DFT results

With r2SCAN meta-GGA, we obtain for ordered Cr₂Ga₀.₅Al₀.₅ in P4/mmm (remark: metallic, and in good metals electrons carry most of the heat) a bulk over shear modulus of 0.98, a longitudinal sound speed of 6.31 km/s, a transverse sound speed of 4.15 km/s, a mean sound speed of 4.54 km/s, a Debye temperature of 569 K and a minimum lattice thermal conductivity of 1.4 W/(m K).
Calculations on TbPd2Ga in Pnma with r2SCAN meta-GGA (remark: metallic, and in good metals electrons carry most of the heat) yield a bulk over shear modulus of 3.34, a longitudinal sound speed of 4.07 km/s, a transverse sound speed of 1.88 km/s, a mean sound speed of 2.12 km/s, a Debye temperature of 240 K and a minimum lattice thermal conductivity of 0.63 W/(m K).
Calculations on ScAu₂Zn₂Ga₂ in R3̄m with r2SCAN meta-GGA (remark: metallic, and in good metals electrons carry most of the heat) yield a bulk over shear modulus of 3.42, a longitudinal sound speed of 3.88 km/s, a transverse sound speed of 1.78 km/s, a mean sound speed of 2.01 km/s, a Debye temperature of 231 K and a minimum lattice thermal conductivity of 0.62 W/(m K).
Calculations on V3W4Mo in P4/mmm with r2SCAN meta-GGA (remark: metallic, and in good metals electrons carry most of the heat) yield a bulk over shear modulus of 2.93, a longitudinal sound speed of 5.33 km/s, a transverse sound speed of 2.58 km/s, a mean sound speed of 2.90 km/s, a Debye temperature of 352 K and a minimum lattice thermal conductivity of 0.97 W/(m K).
With r2SCAN meta-GGA, we obtain for Ti₁₀Sb₆P in P3̄1m (remark: metallic, and in good metals electrons carry most of the heat) a bulk over shear modulus of 1.83, a longitudinal sound speed of 5.70 km/s, a transverse sound speed of 3.20 km/s, a mean sound speed of 3.57 km/s, a Debye temperature of 404 K and a minimum lattice thermal conductivity of 0.98 W/(m K).
With r2SCAN+rVV10, we obtain for Sr2ZnSbAs in Cmc21 a bulk over shear modulus of 1.42, a longitudinal sound speed of 3.99 km/s, a transverse sound speed of 2.40 km/s, a mean sound speed of 2.66 km/s, a Debye temperature of 256 K and a minimum lattice thermal conductivity of 0.51 W/(m K).
Calculations on ZrRhIrSn in I-4m2 with r2SCAN meta-GGA (remark: metallic, and in good metals electrons carry most of the heat) yield a bulk over shear modulus of 2.62, a longitudinal sound speed of 4.98 km/s, a transverse sound speed of 2.51 km/s, a mean sound speed of 2.81 km/s, a Debye temperature of 325 K and a minimum lattice thermal conductivity of 0.84 W/(m K).
With r2SCAN+U, we obtain for thortveitite-type chromium(II) pyrophosphate a bulk over shear modulus of 2.11, a longitudinal sound speed of 6.65 km/s, a transverse sound speed of 3.58 km/s, a mean sound speed of 4.00 km/s, a Debye temperature of 524 K and a minimum lattice thermal conductivity of 1.5 W/(m K).
With r2SCAN meta-GGA, we obtain for Hf₂ON₂ in P2₁/m a bulk over shear modulus of 1.93, a longitudinal sound speed of 5.37 km/s, a transverse sound speed of 2.97 km/s, a mean sound speed of 3.31 km/s, a Debye temperature of 426 K and a minimum lattice thermal conductivity of 1.2 W/(m K).
Calculations on LaBiRu₂O₇ in Imma with r2SCAN meta-GGA yield a bulk over shear modulus of 2.31, a longitudinal sound speed of 6.20 km/s, a transverse sound speed of 3.25 km/s, a mean sound speed of 3.63 km/s, a Debye temperature of 462 K and a minimum lattice thermal conductivity of 1.3 W/(m K).
With r2SCAN meta-GGA, we obtain for BaYIn in P4/nmm (remark: metallic, and in good metals electrons carry most of the heat) a bulk over shear modulus of 1.90, a longitudinal sound speed of 3.21 km/s, a transverse sound speed of 1.79 km/s, a mean sound speed of 1.99 km/s, a Debye temperature of 175 K and a minimum lattice thermal conductivity of 0.33 W/(m K).
Calculations on silicon ditelluride in I4̄2d with r2SCAN+rVV10 yield a bulk over shear modulus of 1.71, a longitudinal sound speed of 2.77 km/s, a transverse sound speed of 1.59 km/s, a mean sound speed of 1.77 km/s, a Debye temperature of 164 K and a minimum lattice thermal conductivity of 0.32 W/(m K).